[MS2] HfO6PbSrTi (space group No. 82) (remark: doubtful: it includes the strain energy of another functional's geometry): heat of formation = -3.01 eV/atom
[PET-OMAD-S (machine-learned potential)] HfS3SeSn (space group No. 8) (remark: doubtful: it includes the strain energy of another functional's geometry): heat of formation = -0.93 eV/atom
[MACE-MPA-0 (machine-learned potential)] Ga5InP6 (space group No. 8): heat of formation = -0.38 eV/atom
[LDA] As2Si4V3 (space group No. 21) (remark: doubtful: it includes the strain energy of another functional's geometry): heat of formation = -0.39 eV/atom
[PBEsol] GeO4Ti (space group No. 14): heat of formation = -2.43 eV/atom
[PET-OMAD-S (machine-learned potential)] NbRe2ScTa2 (space group No. 8): heat of formation = -0.10 eV/atom
[PBEsol] CoFe2Mn (space group No. 99): heat of formation = 0.03 eV/atom
[PBE] As4Nb3O20Ta (space group No. 6): heat of formation = -1.97 eV/atom
[MACE-MPA-0 (machine-learned potential)] Bi3SSe2 (space group No. 164): heat of formation = -0.18 eV/atom
[PET-OMAD-S (machine-learned potential)] AlInMgN4Ti (space group No. 156): heat of formation = -0.83 eV/atom
[PBE] SSeTeZn3 (space group No. 156): heat of formation = -0.62 eV/atom
[optB88-vdW] ZrWN2 (space group P-6) (remark: doubtful: it includes the strain energy of another functional's geometry): heat of formation = -1.20 eV/atom
[PBEsol] La3Nb2O16Ta2Y (space group No. 5): heat of formation = -3.27 eV/atom
[PBEsol] Fe8Mo2TiW (space group No. 156) (remark: doubtful: it includes the strain energy of another functional's geometry): heat of formation = -0.03 eV/atom
[LDA] Ga3SSe2, 2D sheet: heat of formation = -0.60 eV/atom
[r2SCAN] Al6HfZr (space group No. 63): heat of formation = -0.48 eV/atom